Calculated properties

Task: estimate the DD-RSH-CAM result for boron in an interstitial position (B_i) in monoclinic zirconia (remark: a lower state may be missing; a further charge may be stable; this method missed its lab check).
Answer: most positive stable charge 3 e and lower limit of the stable charge states -1 e

Q: What does DD-RSH-CAM give for carbon in an interstitial position (C_i) in orthorhombic GeAsSe (space group Pnna) (remark: a lower state may be missing; a further charge may be stable; this method missed its lab check)?
A: The most positive stable charge is 1 e and the lower limit of the stable charge states is -2 e.

Q: What does hybrid DFT (HSE06) give for cadmium substituting for aluminum (CdAl) in cubic aluminum arsenide (remark: a further charge may be stable; not checked against measurements)?
A: The most positive stable charge is 0.00 e and the lower limit of the stable charge states is -1 e.

Task: estimate the r2SCAN with HSE06 band edges result for rhodium substituting for titanium (RhTi) in tetragonal perovskite barium titanate (remark: the perfect host is probably unstable at 0 K; a further charge may be stable).
Answer: most positive stable charge 2 e and lower limit of the stable charge states -2 e